DFT (r2SCAN) predicts that orthorhombic Y11Ni4In9 (space group Cmmm) has a bulk modulus of 70 GPa.
DFT (r2SCAN) gives rhombohedral Rb2BaTe2O8 (space group R-3m) a bulk modulus of 37 GPa.
DFT (r2SCAN) predicts that orthorhombic Zr3MoN6 (space group Pmn2_1) has an energy of formation of -1.23 eV per atom.
r2SCAN+rVV10 predicts that monoclinic In2SnS5 (space group Cm) has an energy of formation of -0.65 eV per atom.
hybrid DFT (HSE06) predicts that monoclinic K3Mn5Al2Ge2O18 (space group P2_1) has a calculated least direct gap of 2.44 eV.
DFT (r2SCAN) gives trigonal Zr3Co3NiSn3 (space group P3m1) a largest atomic moment of 1.45 μB, a magnetisation of 0.00 T and a size of the spin polarisation at Fermi level of 0.00 %.
r2SCAN+rVV10 predicts that tetragonal Zn3TeO4Se2 (space group P4mm) has a density of 5.28 g/cm³, an energy above competing phases of 275 meV/atom, a cohesive energy of 3.35 eV/atom and a states at Fermi level of 0.25 per eV per atom.
DFT (r2SCAN) gives BaSr2O3 (space group P-3m1) a shear modulus of 50 GPa and a Young's modulus of 126 GPa.
r2SCAN+U predicts that NiHf2O5 (space group C2/m) has a largest atomic moment of 1.66 μB, a magnetisation of 0.05 T and a lead of parallel spins over the best other order of -83 meV per magnetic atom.
DFT (r2SCAN) gives Ti4CrMnInAl (space group R3m) a shear modulus of 57 GPa and a Young's modulus of 145 GPa.
r2SCAN+rVV10 gives orthorhombic silicon diselenide (space group Cmce) an energy of formation of -0.50 eV per atom. Experiment gives SiSe2 (phase not stated) a formation enthalpy of -177.6 kJ/mol (single crystal, 298.15 K, fluorine combustion calorimetry).
DFT (r2SCAN) gives cubic LiNiCr4S8 (space group F-43m) a net moment of 0.64 μB per atom.
DFT (r2SCAN) predicts that tetragonal magnesium acetylide (space group P4_2/mnm) has a volume of 12.7 Å³ per atom.
DFT (r2SCAN) gives W2Fe3Si (space group P63/mmc) a largest atomic moment of 2.45 μB, a magnetisation of 1.13 T, a size of the spin polarisation at Fermi level of 11 % and a lead of parallel spins over the best other order of 16.4 meV per magnetic atom.
r2SCAN+rVV10 predicts that triclinic BiSbF (space group P1) has a calculated band gap of 0.00 eV.
r2SCAN+rVV10 predicts that YRu3P4 (space group P21/m) (no spin) has a volume of 15.8 Å³ per atom.
r2SCAN+DMFT at 600 K with a fixed double counting, paramagnetic gives Nb4SiC2 (space group Cmcm) a paramagnet's gap by DMFT of 0.0 eV, a mass enhancement by DMFT of 1.07, an electronic heat capacity coefficient γ by DMFT, per formula unit of 6.0 mJ/(mol K²), a largest instantaneous local moment along one axis by DMFT of 1.68 μB and a paramagnet's largest lasting local moment along one axis by DMFT of 0.08 μB.
r2SCAN+U gives orthorhombic Fe3TiO6 (space group Pna2_1) a density of 4.75 g/cm³ and an energy above competing phases of 27 meV/atom.
DFT (r2SCAN) gives hexagonal Fe4GaSb3 (space group P6_3/mmc) a volume of 17.8 Å³ per atom.
r2SCAN+rVV10 predicts that monoclinic aluminium selenide (space group C2/m) (non-spin-polarized) has a density of 3.65 g/cm³ and a cohesive energy of 4.07 eV/atom. In experiments on Al2Se3 (phase not stated), the cohesive energy is 3.93 eV per atom (heats of formation). In experiments on Al2Se3 (α), the density is 3.91 g/cm³.
DFT (r2SCAN) predicts that orthorhombic LuScVFe3 (space group Cmc2_1) has a bulk modulus of 98 GPa.
r2SCAN+rVV10 gives monoclinic Sn2SbO6 (space group Cc) a net moment of 0.00 μB per atom.
DFT (r2SCAN) gives the (110) surface of LiAlH4 (space group P21212) a surface energy of 0.46 J/m².
DFT (r2SCAN) predicts that monoclinic FeHf2ZrN5 (space group C2/m) has a net moment of 0.00 μB per atom.
r2SCAN+U gives MnOF (space group Pmn21) a density of 4.53 g/cm³, an energy above competing phases of 70 meV/atom and a states at Fermi level of 0.24 per eV per atom.
r2SCAN+rVV10 predicts that YScHfSe5 (space group Cmc21) has a net moment of 0.00 μB per atom.
r2SCAN+rVV10 gives trigonal Zn3CoTe5 (space group P3) a density of 6.25 g/cm³, an energy above competing phases of 41 meV/atom, a cohesive energy of 2.89 eV/atom and a states at Fermi level of 0.18 per eV per atom.
DFT (r2SCAN) gives triclinic YScZrO5 (space group P1) a volume of 12.6 Å³ per atom.
DFT (r2SCAN) gives orthorhombic VCu2Zn (space group Pmma) an energy of formation of -0.05 eV per atom.
DFT (r2SCAN) gives rhombohedral Ta2Nb6Ge(01-12) (space group R-3) a surface energy of 2.32 J/m².
r2SCAN+rVV10 gives layered perovskite Sr2MoO4 a volume of 14.0 Å³ per atom.
hybrid DFT (HSE06) gives monoclinic ScOsO4 (space group P2_1/c) a calculated band gap of 2.11 eV.